When a sheet of ordered GeS0.5Se0.5 (-2.4% biaxial strain in its plane) is calculated with HSE06@PBE, the electron affinity is 3.20 eV.